First-principles data

HSE06 gives BeCdS2 (Pna21) an electronic permittivity of 5.16, a refractive index of 2.27, a birefringence of 0.053, a reflectance below the gap of 0.151 and an electronic polarisability of 10.6 Å³ per formula unit.